Computed values

We ran r2SCAN+U on Sr3FeO4F in I4/mcm and found that its effective mass of electrons is 25.00 m_0.
When NaLiHfF6 in P-31c is calculated with DFT-r2SCAN, the mh* (ab plane) is 26 m_0 and the m*h,∥c is 6.1 m_0.